DFT results

## TiRe₂B (space group Cmcm)
DFT (r2SCAN) results
magnetic moment: 0.00 μB/atom